| formula | system | theory | remark | loss of infrared intensity per cell, expressed as that of a single line of equal height [km/mol] |
|---|---|---|---|---|
| β-Si$_3$N$_4$(0001) covered with NH$_2$ (6.0 nm⁻²) and NH (6.0 nm⁻²) | loss peak (mostly the antisymmetric N-C stretch of CH3 bonded to N) in the infrared difference spectrum (after less before, reacting groups only, field normal to the surface, 20 cm-1 line width) of the step N-Hf(NH2)(NMe2)2* + NH3 → N-Hf(NH2)2(NMe2)* + HNMe2 (earlier: Hf(NMe2)4 binds at N-H and loses NMe2 as HNMe2, then NH3 replaces the grafted group's NMe2 with NH2, releasing HNMe2), 1.5 nm² cell | r2SCAN+rVV10 | not checked against measurements; the product may have lower forms | 9.2 |
| hydroxylated α-cristobalite SiO$_2$(101) (single silanols, 4.9 OH/nm²) | loss peak (mostly the bend of OH bonded to Hf and Si) in the infrared difference spectrum (after less before, reacting groups only, field normal to the surface, 20 cm-1 line width) of the step O-HfCl3* + Me2NNH2 → O-HfCl2(NHNMe2)* + HCl (earlier: HfCl4 binds at O-H and loses Cl as HCl), 1.6 nm² cell | r2SCAN+rVV10 | not checked against measurements; the product may have lower forms | 140 |
| a-InGaZnO$_4$, bare surface | loss peak (mostly the antisymmetric deformation of CH3 bonded to Al) in the infrared difference spectrum (after less before, reacting groups only, field normal to the surface, 20 cm-1 line width) of the step AlMe2* → AlMe* + Me* (earlier: AlMe3 monomer dissociates at its bond to Me), 1.2 nm² cell | r2SCAN+rVV10 | not checked against measurements; one small patch, and a learned potential made the glass; the product may have lower forms | 2.0 |
| Si0.5Ge0.5(100)-(2×1), with one H on each dimer atom | loss peak (mostly the Ge-H stretch of GeH bonded to three Si) in the infrared difference spectrum (after less before, reacting groups only, field normal to the surface, 20 cm-1 line width) of the step Si-H* + Hf(NEtMe)4 → Si-Hf(NEtMe)3* + HNEtMe, 1.2 nm² cell | r2SCAN+rVV10 | not checked against measurements; one random arrangement of the alloy; the product may have lower forms | 46 |
| Si(110) surface with all other sites capped by H | loss peak (mostly the Si-H stretch of SiH bonded to three Si) in the infrared difference spectrum (after less before, reacting groups only, field normal to the surface, 20 cm-1 line width) of the step SnH4(g) → SnH3* + H* (at two bonded surface atoms (bare Si and bare Si)), 1.3 nm² cell | r2SCAN+rVV10 | not checked against measurements; the product may have lower forms | 5.4 |
| bare Mo(110) | loss peak (mostly the antisymmetric stretch of H bonded to Mo and Si) in the infrared difference spectrum (after less before, reacting groups only, field normal to the surface, 20 cm-1 line width) of the step Cl* + SiH3* → SiH3Cl (earlier: SiH3Cl dissociates at its bond to Cl), 1.1 nm² cell | r2SCAN+rVV10 | not checked against measurements; the product may have lower forms | 1.2 |